Simulation summary

wurtzite AlN [No. 186], O-on-N substitution neighboring an Al vacancy defect, charge state 0, Cs symmetry; RPBE at r2SCAN's lattice (remark: the ground state's spin is unsure); mean O–Al distance (defect O to 3 Al neighbours): 1.830 Å